Relaxed structures from a DFT study of B on Si's site at the C core of the basal 90° Shockley partial in SiC (P63mc)

They can include metastable forms and reference structures, such as a clean host or a free molecule. Learned potentials proposed many of the starting structures, and made any amorphous part.

The defect in the dipole's cell (BC448Si447, charge +1), relaxed in r2SCAN:
896
Lattice="19.5304 -20.1947 -1.4829 17.7455 20.1947 1.5496 0 0 12.3107" pbc="T T T"
C 7.031 -2.956 -0.113
Si 5.361 -2.208 -0.077
C 19.099 -17.969 -0.026
Si 20.892 -17.341 -0.022
C 15.687 -15.425 -0.011
C 20.98 -15.449 -0.001
Si 17.46 -14.802 -0.003
Si 22.769 -14.82 0.006
C 17.498 -12.908 0.017
C 22.812 -12.918 0.028
Si 15.735 -12.278 0.016
Si 21.039 -12.284 0.026
Si 26.387 -12.316 0.047
C 10.428 -10.415 0.022
C 15.737 -10.398 0.033
C 21.052 -10.39 0.042
Si 13.964 -9.783 0.032
Si 19.272 -9.76 0.041
C 8.65 -7.948 0.003
C 13.944 -7.904 0.049
Si 10.423 -7.36 0.037
C 31.815 -5.318 0.029
Si 6.942 -4.841 -0.043
Si 28.18 -4.575 0.037
C 33.739 -2.811 -0.003
C 28.17 -2.602 0.002
Si 31.969 -2.15 -0.02
C 26.399 -10.399 0.054
Si 24.619 -9.747 0.052
C 19.251 -7.863 0.059
C 24.616 -7.831 0.066
C 29.973 -7.827 0.052
Si 15.7 -7.263 0.057
Si 21.024 -7.23 0.065
Si 26.4 -7.177 0.067
C 10.416 -5.508 0.061
C 15.648 -5.377 0.08
C 20.969 -5.339 0.085
C 26.385 -5.256 0.081
Si 12.142 -4.823 0.078
Si 17.396 -4.729 0.086
Si 22.739 -4.692 0.094
C 12.083 -2.93 0.121
C 17.278 -2.836 0.109
C 22.62 -2.799 0.123
Si 10.321 -2.397 0.141
Si 15.484 -2.223 0.116
Si 20.794 -2.186 0.116
Si 26.225 -2.075 0.132
C 15.237 -0.337 0.135
C 20.572 -0.303 0.134
Si 18.767 0.323 0.122
B 7.193 0.359 0.135
Si 13.407 0.273 0.178
Si 24.045 0.37 0.194
C 25.84 -0.22 0.3
C 9.817 -0.543 0.385
C 8.222 -0.508 0.931
C 29.621 -0.195 1.304
Si 7.879 -2.351 1.417
C 2.913 -0.312 1.434
Si 4.713 0.318 1.415
Si 31.411 0.385 1.428
Si 18.24 -17.332 1.515
C 23.648 -15.462 1.545
C 18.326 -15.441 1.534
Si 14.831 -14.778 1.531
Si 20.106 -14.81 1.541
Si 7.768 -7.344 1.534
C 7.782 -5.481 1.513
C 4.446 -2.862 1.453
C 31.001 -2.759 1.532
Si 2.714 -2.209 1.46
Si 34.671 -2.185 1.53
Si 29.209 -2.051 1.502
C 34.881 -0.291 1.494
Si 36.681 0.335 1.509
C 4.906 2.201 1.462
C 31.585 2.274 1.501
Si 6.739 2.773 1.46
Si 33.358 2.881 1.516
Si 28.164 3.02 1.526
C 6.809 4.674 1.5
C 28.176 4.869 1.541
Si 29.946 5.45 1.54
C 12.205 9.773 1.549
Si 10.429 10.436 1.543
C 15.802 12.31 1.531
C 21.104 12.291 1.536
Si 17.586 12.934 1.529
Si 22.875 12.894 1.536
Si 12.243 12.974 1.529
C 17.649 14.828 1.509
C 22.917 14.777 1.513
Si 14.101 15.485 1.506
Si 19.438 15.457 1.505
C 19.562 17.355 1.477
Si 17.814 17.998 1.477
C 14.856 -12.895 1.551
C 20.15 -12.912 1.561
C 25.486 -12.944 1.58
Si 13.09 -12.274 1.551
Si 18.381 -12.283 1.559
Si 23.709 -12.291 1.572
C 13.088 -10.407 1.566
C 18.389 -10.394 1.576
C 23.725 -10.388 1.587
Si 11.314 -9.809 1.564
Si 16.614 -9.767 1.576
Si 21.942 -9.753 1.585
Si 27.291 -9.747 1.596
C 11.304 -7.945 1.574
C 16.59 -7.876 1.593
C 21.929 -7.85 1.602
C 27.297 -7.82 1.602
Si 13.057 -7.302 1.588
Si 18.354 -7.244 1.6
Si 23.708 -7.209 1.607
Si 29.08 -7.171 1.59
C 13.022 -5.425 1.612
C 18.297 -5.355 1.621
C 23.666 -5.31 1.627
C 29.094 -5.237 1.578
Si 9.54 -4.903 1.593
Si 14.756 -4.756 1.622
Si 20.056 -4.714 1.628
Si 30.926 -4.66 1.565
Si 25.447 -4.645 1.631
Si 18.127 -2.202 1.648
C 10.495 2.074 1.64
C 15.931 2.2 1.638
C 21.246 2.231 1.642
C 26.428 2.39 1.638
Si 12.293 2.765 1.636
Si 17.698 2.838 1.633
Si 22.985 2.878 1.643
C 12.228 4.664 1.598
C 17.611 4.726 1.607
C 22.918 4.763 1.609
Si 8.618 5.277 1.558
Si 14.015 5.329 1.598
Si 19.377 5.367 1.604
Si 24.662 5.432 1.595
C 8.633 7.21 1.554
C 13.988 7.236 1.576
C 19.337 7.26 1.582
C 24.641 7.304 1.577
C 29.953 7.32 1.559
Si 12.2 7.859 1.566
Si 17.557 7.881 1.577
Si 22.868 7.897 1.578
Si 28.178 7.921 1.562
C 17.551 9.773 1.556
C 22.857 9.771 1.562
Si 15.776 10.408 1.55
Si 21.09 10.401 1.556
Si 26.397 10.381 1.564
C 9.547 -3.057 1.65
C 14.651 -2.861 1.651
C 19.934 -2.82 1.651
C 25.351 -2.745 1.668
Si 12.869 -2.266 1.669
Si 23.487 -2.156 1.667
C 12.547 -0.385 1.738
C 17.912 -0.316 1.659
C 23.216 -0.278 1.718
Si 16.098 0.308 1.667
Si 21.417 0.339 1.677
Si 10.672 0.182 1.85
Si 26.622 0.545 1.882
Si 7.426 0.234 2.758
Si 28.832 0.548 2.807
C 5.588 -0.348 2.909
Si 6.934 -4.844 3.036
C 7.008 -2.965 2.975
Si 5.324 -2.247 2.987
C 32.238 -0.263 2.981
Si 2.059 0.327 2.981
Si 34.036 0.349 3.028
C 7.664 2.115 2.98
C 2.228 2.217 3
C 29.006 2.394 3.043
Si 4.033 2.842 3.002
Si 30.765 2.942 3.047
Si 5.92 5.338 3.042
C 14.979 14.841 3.048
C 20.294 14.814 3.048
Si 22.074 15.432 3.043
Si 16.781 15.467 3.044
C 16.899 17.365 3.021
C 19.099 -17.969 3.054
Si 20.892 -17.341 3.059
C 15.687 -15.425 3.067
C 20.98 -15.448 3.078
Si 17.46 -14.801 3.075
Si 22.769 -14.819 3.086
C 17.498 -12.908 3.094
C 22.812 -12.917 3.107
Si 15.735 -12.278 3.093
Si 21.039 -12.283 3.104
Si 26.387 -12.312 3.126
C 10.428 -10.415 3.099
C 15.736 -10.398 3.11
C 21.052 -10.389 3.12
C 26.398 -10.397 3.132
Si 13.964 -9.782 3.108
Si 19.272 -9.76 3.119
Si 24.619 -9.746 3.129
C 8.649 -7.946 3.078
C 13.944 -7.902 3.124
C 19.252 -7.863 3.136
C 24.616 -7.83 3.143
C 29.973 -7.826 3.13
Si 10.421 -7.355 3.108
Si 15.699 -7.262 3.134
Si 21.024 -7.23 3.143
Si 26.4 -7.177 3.145
C 10.412 -5.5 3.127
C 31.815 -5.318 3.107
Si 28.181 -4.575 3.115
C 33.739 -2.811 3.075
C 28.17 -2.602 3.08
Si 31.969 -2.15 3.058
C 34.203 2.239 3.054
Si 9.533 2.693 3.134
C 9.521 4.621 3.116
C 14.931 4.708 3.142
C 20.273 4.739 3.148
C 25.543 4.833 3.135
C 30.81 4.816 3.074
Si 11.316 5.295 3.128
Si 16.707 5.354 3.14
Si 22.029 5.384 3.144
Si 27.298 5.466 3.091
C 11.307 7.216 3.109
C 16.669 7.252 3.118
C 21.994 7.27 3.121
C 27.293 7.328 3.099
Si 9.528 7.863 3.093
Si 14.883 7.873 3.112
Si 20.219 7.886 3.117
Si 25.518 7.914 3.112
C 9.536 9.785 3.083
C 14.881 9.772 3.092
C 20.208 9.771 3.098
C 25.511 9.776 3.104
Si 13.104 10.415 3.086
Si 18.438 10.406 3.092
Si 23.738 10.39 3.098
C 13.127 12.327 3.07
C 18.46 12.303 3.071
C 23.742 12.267 3.079
Si 14.921 12.945 3.067
Si 20.236 12.923 3.07
C 15.647 -5.377 3.156
C 20.97 -5.338 3.163
C 26.385 -5.256 3.159
Si 12.142 -4.822 3.153
Si 17.396 -4.729 3.163
Si 22.739 -4.692 3.171
C 12.082 -2.935 3.197
C 17.278 -2.835 3.185
C 22.621 -2.798 3.201
Si 10.321 -2.406 3.22
Si 15.484 -2.221 3.19
Si 20.795 -2.186 3.192
Si 26.225 -2.075 3.21
C 15.244 -0.335 3.213
C 20.573 -0.303 3.21
Si 13.416 0.277 3.25
Si 18.768 0.324 3.197
C 13.238 2.167 3.184
C 18.602 2.216 3.175
C 23.864 2.261 3.189
Si 15.016 2.818 3.172
Si 20.355 2.853 3.175
Si 25.568 2.971 3.175
Si 24.045 0.37 3.271
C 25.839 -0.22 3.378
C 9.873 -0.572 3.506
C 8.302 -0.559 4.138
C 29.621 -0.195 4.382
C 4.438 -2.871 4.536
Si 7.887 -2.393 4.502
Si 2.712 -2.211 4.54
C 2.925 -0.314 4.51
Si 4.741 0.303 4.473
Si 31.411 0.385 4.506
C 4.928 2.192 4.527
Si 6.763 2.783 4.527
C 18.002 19.893 4.534
Si 18.24 -17.332 4.594
C 23.653 -15.467 4.621
C 18.326 -15.441 4.612
Si 14.83 -14.778 4.609
Si 20.106 -14.809 4.619
C 14.856 -12.895 4.629
C 20.15 -12.912 4.639
Si 13.09 -12.274 4.628
Si 18.381 -12.282 4.637
C 13.087 -10.407 4.643
Si 11.313 -9.808 4.639
C 11.303 -7.944 4.647
Si 7.767 -7.349 4.611
C 7.781 -5.489 4.59
Si 30.926 -4.66 4.643
C 31.001 -2.759 4.61
Si 34.671 -2.185 4.609
Si 29.209 -2.051 4.579
C 34.881 -0.291 4.574
Si 36.681 0.335 4.591
C 31.585 2.274 4.579
Si 33.358 2.881 4.594
Si 28.164 3.02 4.604
C 6.814 4.683 4.579
C 28.176 4.869 4.619
Si 8.622 5.291 4.637
Si 29.946 5.45 4.618
C 8.634 7.219 4.633
C 29.952 7.32 4.637
Si 12.203 7.865 4.645
Si 28.178 7.92 4.639
C 12.206 9.777 4.628
C 17.55 9.773 4.634
C 22.856 9.771 4.639
Si 10.429 10.438 4.621
Si 15.776 10.408 4.628
Si 21.089 10.4 4.634
Si 26.397 10.382 4.641
C 15.801 12.31 4.609
C 21.101 12.288 4.613
Si 17.585 12.933 4.607
Si 22.872 12.892 4.613
Si 12.243 12.974 4.607
C 17.647 14.827 4.587
C 22.91 14.772 4.59
Si 14.101 15.485 4.584
Si 19.437 15.455 4.583
C 19.559 17.353 4.556
Si 17.811 17.997 4.556
C 25.486 -12.943 4.66
Si 23.709 -12.29 4.651
C 18.389 -10.394 4.654
C 23.725 -10.387 4.664
Si 16.614 -9.767 4.653
Si 21.942 -9.753 4.663
Si 27.291 -9.747 4.674
C 16.59 -7.877 4.67
C 21.929 -7.85 4.679
C 27.296 -7.819 4.681
Si 13.057 -7.303 4.663
Si 18.354 -7.244 4.677
Si 23.708 -7.209 4.685
Si 29.08 -7.171 4.668
C 13.023 -5.428 4.686
C 18.298 -5.356 4.697
C 23.666 -5.31 4.704
C 29.094 -5.236 4.656
Si 9.544 -4.919 4.669
Si 14.758 -4.756 4.697
Si 20.057 -4.714 4.705
Si 25.447 -4.645 4.709
C 9.557 -3.085 4.729
C 14.655 -2.862 4.726
C 19.936 -2.821 4.728
C 25.351 -2.746 4.746
Si 12.874 -2.266 4.741
Si 18.13 -2.202 4.724
Si 23.487 -2.156 4.745
C 17.918 -0.316 4.736
Si 16.108 0.309 4.741
C 10.506 2.085 4.715
C 15.935 2.202 4.715
C 21.245 2.231 4.72
C 26.428 2.39 4.716
Si 12.305 2.773 4.712
Si 17.7 2.839 4.71
Si 22.985 2.878 4.721
C 12.234 4.671 4.676
C 17.612 4.727 4.684
C 22.918 4.763 4.687
Si 14.02 5.333 4.676
Si 19.378 5.367 4.682
Si 24.661 5.432 4.673
C 13.99 7.239 4.654
C 19.338 7.26 4.659
C 24.641 7.303 4.654
Si 17.558 7.881 4.654
Si 22.868 7.897 4.656
C 12.573 -0.381 4.82
C 23.216 -0.278 4.796
Si 21.416 0.339 4.755
Si 10.715 0.193 4.934
Si 26.622 0.545 4.96
Si 7.481 0.225 5.797
Si 28.831 0.548 5.885
C 5.625 -0.354 5.976
C 19.102 -17.969 6.13
Si 20.896 -17.342 6.134
C 15.687 -15.425 6.145
Si 6.936 -4.855 6.115
C 7.015 -2.979 6.058
Si 5.336 -2.251 6.06
Si 31.969 -2.15 6.136
C 32.239 -0.263 6.059
Si 2.073 0.325 6.058
Si 34.036 0.349 6.107
C 7.682 2.112 6.05
C 2.238 2.216 6.075
C 34.203 2.239 6.132
C 29.006 2.394 6.121
Si 4.047 2.834 6.072
Si 30.765 2.943 6.125
Si 5.923 5.341 6.119
C 13.128 12.328 6.148
C 18.459 12.302 6.149
Si 14.921 12.945 6.145
Si 20.234 12.921 6.148
C 14.979 14.841 6.126
C 20.292 14.811 6.127
Si 22.07 15.425 6.122
Si 16.781 15.466 6.123
C 16.9 17.365 6.101
C 20.981 -15.449 6.154
Si 17.459 -14.801 6.152
Si 22.772 -14.822 6.162
C 17.498 -12.908 6.172
C 22.814 -12.92 6.184
Si 15.735 -12.278 6.171
Si 21.04 -12.284 6.181
Si 26.387 -12.315 6.206
C 10.428 -10.415 6.176
C 15.737 -10.398 6.187
C 21.052 -10.39 6.198
C 26.399 -10.398 6.21
Si 13.964 -9.784 6.185
Si 19.272 -9.76 6.197
Si 24.619 -9.747 6.208
C 8.648 -7.948 6.156
C 13.944 -7.905 6.199
C 19.251 -7.863 6.214
C 24.616 -7.831 6.221
C 29.974 -7.826 6.208
Si 10.423 -7.363 6.185
Si 15.7 -7.263 6.21
Si 21.024 -7.23 6.221
Si 26.4 -7.177 6.223
C 10.417 -5.511 6.204
C 15.65 -5.378 6.231
C 20.969 -5.339 6.241
C 26.385 -5.256 6.237
C 31.815 -5.317 6.185
Si 12.147 -4.83 6.228
Si 17.398 -4.73 6.239
Si 22.739 -4.692 6.249
Si 28.18 -4.575 6.193
C 33.739 -2.811 6.153
C 28.17 -2.602 6.158
Si 9.544 2.7 6.205
C 9.526 4.627 6.192
C 14.934 4.711 6.221
C 20.273 4.739 6.226
C 25.543 4.833 6.213
C 30.81 4.816 6.152
Si 11.32 5.3 6.205
Si 16.71 5.355 6.218
Si 22.029 5.384 6.221
Si 27.298 5.466 6.168
C 11.309 7.22 6.186
C 16.67 7.253 6.196
C 21.994 7.27 6.198
C 27.293 7.328 6.177
Si 9.53 7.867 6.172
Si 14.884 7.874 6.19
Si 20.219 7.886 6.195
Si 25.518 7.914 6.189
C 9.536 9.787 6.161
C 14.882 9.773 6.171
C 20.207 9.77 6.176
C 25.511 9.777 6.181
Si 13.105 10.417 6.164
Si 18.438 10.405 6.17
Si 23.737 10.388 6.176
C 23.74 12.264 6.157
C 12.093 -2.941 6.27
C 17.283 -2.836 6.261
C 22.621 -2.799 6.279
Si 10.333 -2.424 6.292
Si 15.493 -2.222 6.264
Si 20.794 -2.187 6.27
Si 26.225 -2.075 6.288
C 15.262 -0.336 6.288
C 20.573 -0.303 6.289
Si 13.448 0.28 6.321
Si 18.768 0.323 6.276
Si 24.045 0.37 6.349
C 13.247 2.17 6.261
C 18.601 2.216 6.254
C 23.864 2.261 6.266
Si 15.022 2.821 6.25
Si 20.355 2.853 6.253
Si 25.567 2.971 6.252
C 25.839 -0.219 6.455
C 9.872 -0.589 6.596
C 8.344 -0.576 7.191
C 29.621 -0.195 7.46
Si 4.768 0.302 7.548
C 4.454 -2.864 7.619
Si 7.903 -2.401 7.573
Si 2.722 -2.21 7.62
C 2.947 -0.314 7.589
Si 31.411 0.386 7.583
C 4.938 2.189 7.603
Si 6.768 2.784 7.597
C 19.562 17.353 7.638
Si 17.814 17.997 7.636
C 18.011 19.893 7.613
Si 18.241 -17.331 7.67
C 23.654 -15.47 7.697
C 18.326 -15.44 7.688
Si 14.831 -14.778 7.686
Si 20.106 -14.809 7.695
C 25.489 -12.953 7.739
C 14.856 -12.895 7.706
C 20.15 -12.912 7.715
Si 13.091 -12.274 7.706
Si 18.381 -12.283 7.714
Si 23.712 -12.295 7.729
C 13.088 -10.407 7.721
C 18.389 -10.394 7.731
C 23.726 -10.391 7.742
Si 11.314 -9.811 7.718
Si 16.614 -9.767 7.731
Si 21.943 -9.754 7.741
C 11.305 -7.948 7.725
C 16.589 -7.877 7.748
Si 7.768 -7.352 7.69
Si 13.06 -7.309 7.739
Si 29.08 -7.171 7.746
C 7.783 -5.492 7.671
C 29.094 -5.237 7.734
Si 9.549 -4.934 7.743
Si 30.926 -4.66 7.721
C 31 -2.759 7.688
Si 34.673 -2.185 7.687
Si 29.209 -2.051 7.657
C 34.884 -0.291 7.652
Si 36.687 0.335 7.669
C 31.584 2.274 7.656
Si 33.357 2.882 7.672
Si 28.164 3.02 7.681
C 6.819 4.68 7.655
C 28.176 4.869 7.697
Si 8.626 5.291 7.714
Si 29.946 5.45 7.695
C 8.635 7.218 7.71
C 13.991 7.24 7.732
C 19.338 7.26 7.738
C 24.641 7.304 7.732
C 29.953 7.32 7.714
Si 12.203 7.865 7.723
Si 17.558 7.881 7.733
Si 22.868 7.896 7.734
Si 28.178 7.921 7.717
C 12.206 9.777 7.706
C 17.55 9.773 7.713
C 22.856 9.77 7.717
Si 10.429 10.438 7.7
Si 15.776 10.408 7.707
Si 21.088 10.399 7.712
Si 26.397 10.38 7.718
C 15.802 12.31 7.687
C 21.101 12.287 7.691
Si 17.586 12.933 7.685
Si 22.871 12.889 7.691
Si 12.243 12.974 7.685
C 17.648 14.827 7.666
C 22.911 14.769 7.669
Si 14.101 15.485 7.662
Si 19.438 15.455 7.662
Si 27.291 -9.748 7.752
C 21.929 -7.851 7.757
C 27.297 -7.82 7.758
Si 18.354 -7.244 7.755
Si 23.708 -7.209 7.763
C 13.03 -5.436 7.759
C 18.297 -5.356 7.776
C 23.666 -5.31 7.782
Si 14.763 -4.76 7.773
Si 20.056 -4.714 7.784
Si 25.446 -4.645 7.786
C 9.571 -3.102 7.802
C 14.668 -2.865 7.799
C 19.935 -2.821 7.807
C 25.351 -2.745 7.824
Si 12.894 -2.273 7.808
Si 18.129 -2.203 7.803
Si 23.487 -2.156 7.822
C 17.917 -0.317 7.817
Si 16.107 0.308 7.823
Si 21.416 0.339 7.833
C 10.516 2.085 7.787
C 15.934 2.201 7.796
C 21.246 2.231 7.798
C 26.428 2.39 7.793
Si 12.312 2.779 7.787
Si 17.7 2.838 7.789
Si 22.985 2.878 7.799
C 12.236 4.674 7.753
C 17.612 4.727 7.763
C 22.918 4.763 7.765
Si 14.022 5.335 7.753
Si 19.378 5.367 7.76
Si 24.661 5.432 7.751
C 12.605 -0.384 7.876
C 23.216 -0.278 7.874
Si 10.784 0.2 7.979
Si 26.621 0.545 8.037
Si 7.477 0.277 8.858
Si 28.831 0.548 8.963
C 7.038 -2.957 9.141
Si 5.352 -2.238 9.147
C 5.658 -0.343 9.074
C 32.238 -0.263 9.136
Si 2.088 0.326 9.139
C 7.687 2.123 9.139
Si 4.047 2.832 9.149
C 19.101 -17.968 9.206
Si 20.895 -17.341 9.209
C 15.687 -15.425 9.222
C 20.98 -15.449 9.231
Si 17.46 -14.801 9.23
Si 22.771 -14.823 9.238
C 17.498 -12.908 9.249
Si 15.735 -12.278 9.249
C 8.65 -7.95 9.235
Si 6.949 -4.849 9.198
C 33.739 -2.811 9.23
C 28.17 -2.602 9.236
Si 31.969 -2.15 9.213
Si 34.036 0.349 9.183
C 2.24 2.216 9.151
C 34.203 2.239 9.209
C 29.006 2.395 9.199
Si 30.765 2.943 9.202
C 30.81 4.816 9.229
Si 5.929 5.323 9.204
Si 27.298 5.466 9.246
C 9.536 9.785 9.24
C 14.882 9.772 9.249
Si 13.104 10.415 9.243
Si 18.439 10.406 9.248
C 13.128 12.327 9.227
C 18.461 12.303 9.228
C 23.74 12.265 9.236
Si 14.921 12.945 9.223
Si 20.237 12.923 9.226
C 14.979 14.841 9.204
C 20.296 14.814 9.206
Si 22.077 15.429 9.202
Si 16.782 15.467 9.201
C 16.901 17.365 9.179
C 22.813 -12.92 9.261
Si 21.039 -12.284 9.258
Si 26.388 -12.317 9.282
C 10.429 -10.415 9.255
C 15.736 -10.398 9.265
C 21.052 -10.39 9.275
C 26.399 -10.4 9.287
Si 13.964 -9.783 9.264
Si 19.272 -9.76 9.274
Si 24.619 -9.748 9.285
C 13.943 -7.904 9.28
C 19.251 -7.864 9.292
C 24.617 -7.831 9.299
C 29.974 -7.827 9.286
Si 10.425 -7.366 9.265
Si 15.699 -7.263 9.289
Si 21.024 -7.231 9.299
Si 26.4 -7.177 9.3
C 10.424 -5.513 9.284
C 15.648 -5.378 9.312
C 20.969 -5.339 9.319
C 26.384 -5.257 9.314
C 31.815 -5.318 9.262
Si 12.163 -4.848 9.304
Si 17.397 -4.73 9.319
Si 22.739 -4.692 9.327
Si 28.18 -4.575 9.27
C 12.136 -2.968 9.341
C 17.28 -2.836 9.341
Si 15.488 -2.224 9.346
Si 20.794 -2.187 9.349
C 13.238 2.166 9.341
C 18.602 2.215 9.333
C 23.864 2.261 9.344
Si 9.548 2.7 9.281
Si 15.019 2.818 9.33
Si 20.355 2.852 9.331
Si 25.567 2.971 9.33
C 9.527 4.622 9.268
C 14.931 4.708 9.299
C 20.273 4.739 9.304
C 25.543 4.833 9.291
Si 11.318 5.297 9.283
Si 16.708 5.354 9.297
Si 22.029 5.383 9.299
C 11.309 7.217 9.263
C 16.669 7.252 9.275
C 21.994 7.27 9.277
C 27.293 7.328 9.254
Si 9.529 7.863 9.251
Si 14.883 7.873 9.269
Si 20.219 7.886 9.274
Si 25.518 7.914 9.267
C 20.208 9.771 9.254
C 25.511 9.776 9.259
Si 23.737 10.388 9.254
C 22.62 -2.799 9.357
Si 10.391 -2.498 9.358
Si 26.225 -2.075 9.365
C 15.25 -0.338 9.372
C 20.573 -0.303 9.368
Si 13.43 0.277 9.404
Si 18.768 0.323 9.355
Si 24.045 0.37 9.427
C 9.977 -0.645 9.53
C 25.839 -0.22 9.533
C 8.591 -0.709 9.9
C 29.621 -0.195 10.537
Si 18.241 -17.332 10.747
C 7.79 -5.489 10.749
C 4.461 -2.843 10.7
Si 7.952 -2.394 10.665
Si 2.725 -2.203 10.698
Si 29.209 -2.051 10.735
C 2.962 -0.31 10.674
C 34.882 -0.291 10.727
Si 4.798 0.317 10.66
Si 36.684 0.335 10.742
Si 31.411 0.386 10.661
C 4.925 2.193 10.681
C 31.584 2.274 10.734
Si 6.757 2.726 10.715
Si 33.357 2.882 10.749
C 6.82 4.647 10.743
C 17.65 14.828 10.743
Si 14.101 15.485 10.739
Si 19.441 15.458 10.74
C 19.567 17.356 10.716
Si 17.818 17.998 10.713
C 18.02 19.894 10.691
C 23.65 -15.466 10.774
C 18.326 -15.441 10.766
Si 14.831 -14.778 10.764
Si 20.106 -14.81 10.773
C 14.856 -12.895 10.784
C 20.15 -12.912 10.793
C 25.486 -12.949 10.813
Si 13.09 -12.274 10.784
Si 18.381 -12.283 10.792
Si 23.71 -12.294 10.805
C 13.088 -10.407 10.8
C 18.388 -10.394 10.809
C 23.725 -10.39 10.819
Si 11.314 -9.809 10.797
Si 16.614 -9.767 10.809
Si 21.942 -9.754 10.818
Si 27.291 -9.748 10.829
C 11.304 -7.946 10.808
C 16.59 -7.876 10.826
C 21.929 -7.85 10.835
C 27.297 -7.821 10.836
Si 7.77 -7.35 10.769
Si 13.058 -7.307 10.823
Si 18.354 -7.244 10.833
Si 23.708 -7.209 10.84
Si 29.08 -7.171 10.824
C 13.026 -5.432 10.85
C 29.094 -5.237 10.811
Si 9.558 -4.934 10.83
Si 30.925 -4.66 10.798
C 31 -2.759 10.765
Si 34.672 -2.185 10.763
Si 28.164 3.02 10.759
C 12.226 4.661 10.831
C 17.611 4.726 10.841
C 22.918 4.763 10.842
C 28.176 4.869 10.774
Si 8.619 5.272 10.796
Si 14.015 5.328 10.833
Si 19.377 5.367 10.838
Si 24.662 5.432 10.828
Si 29.946 5.45 10.773
C 8.633 7.207 10.788
C 13.987 7.235 10.81
C 19.337 7.26 10.816
C 24.641 7.304 10.81
C 29.953 7.32 10.792
Si 12.2 7.86 10.802
Si 17.557 7.881 10.811
Si 22.868 7.897 10.812
Si 28.179 7.92 10.795
C 12.205 9.773 10.785
C 17.551 9.773 10.791
C 22.857 9.771 10.796
Si 10.429 10.436 10.778
Si 15.777 10.408 10.784
Si 21.09 10.401 10.79
Si 26.398 10.379 10.797
C 15.802 12.311 10.765
C 21.104 12.292 10.769
Si 17.587 12.934 10.763
Si 22.875 12.895 10.771
Si 12.243 12.974 10.763
C 22.919 14.781 10.75
C 18.296 -5.356 10.854
C 23.666 -5.31 10.86
Si 14.76 -4.759 10.856
Si 20.056 -4.714 10.861
Si 25.446 -4.645 10.864
C 9.6 -3.104 10.881
C 14.659 -2.864 10.885
C 19.934 -2.821 10.885
C 25.351 -2.746 10.901
Si 12.88 -2.278 10.901
Si 18.127 -2.202 10.882
Si 23.487 -2.156 10.9
C 17.914 -0.317 10.895
Si 16.102 0.308 10.903
Si 21.416 0.339 10.911
C 10.483 2.058 10.859
C 15.933 2.2 10.874
C 21.246 2.231 10.875
C 26.428 2.39 10.871
Si 12.294 2.762 10.867
Si 17.699 2.838 10.867
Si 22.985 2.878 10.876
C 12.549 -0.392 10.961
C 23.216 -0.278 10.952
Si 10.684 0.18 11.109
Si 26.622 0.545 11.115
Si 28.832 0.548 12.04
C 5.68 -0.286 12.21
C 32.238 -0.263 12.213
Si 2.07 0.327 12.207
C 7.603 1.965 12.243
C 2.233 2.217 12.228
Si 4.039 2.837 12.229
Si 34.036 0.349 12.26
C 34.204 2.239 12.286
C 29.006 2.395 12.276
Si 30.765 2.943 12.28
C 9.505 4.585 12.347
C 30.81 4.816 12.307
Si 5.924 5.331 12.272
Si 27.298 5.466 12.324
C 11.302 7.205 12.341
C 27.293 7.328 12.332
Si 9.527 7.86 12.327
Si 14.882 7.871 12.346
Si 25.519 7.914 12.345
C 9.536 9.783 12.317
C 14.881 9.771 12.326
C 20.208 9.772 12.331
C 25.511 9.776 12.338
Si 13.104 10.415 12.32
Si 18.439 10.407 12.326
Si 23.738 10.389 12.331
C 13.128 12.327 12.304
C 18.462 12.304 12.305
C 23.742 12.266 12.313
Si 14.921 12.945 12.3
Si 20.239 12.926 12.304
C 14.979 14.841 12.281
C 20.3 14.819 12.283
Si 22.081 15.441 12.283
Si 16.781 15.467 12.278
C 16.9 17.365 12.254
C 13.232 2.162 12.417
C 18.601 2.215 12.41
C 23.864 2.261 12.422
Si 9.495 2.63 12.379
Si 15.013 2.815 12.406
Si 20.355 2.852 12.409
Si 25.568 2.971 12.408
C 14.929 4.705 12.376
C 20.273 4.739 12.381
C 25.543 4.833 12.369
Si 11.305 5.277 12.362
Si 16.706 5.353 12.374
Si 22.029 5.384 12.377
C 16.668 7.251 12.352
C 21.994 7.271 12.354
Si 20.219 7.886 12.351
C 18.009 19.894 13.762
